{"compound": "Zn3Cr4(PO4)6", "space_group": "P-1", "method": "r²SCAN+U", "VB1–VB2 splitting in the spin channel of the VBM [eV]": 0.02}
{"compound": "AuCoF₅", "space_group": "#15", "method": "r²SCAN+U", "VB1–VB2 splitting in the spin channel of the VBM [eV]": 0.18}